First-principles data

α-Al2O3 (R-3c), Cl on O's site next to a vacancy of O, charge 0, spin 1/2, about C1 symmetry, nucleus: Al with 2 O at 1.85 to 1.93 Å and 1 Cl at 2.27 Å, with the most spin; PBEsol on HSE06 geometries; quadrupole coupling constant C_Q(²⁷Al): 14.0 MHz; spin-up minus spin-down electron count in the atom's Voronoi cell: 0.267 electrons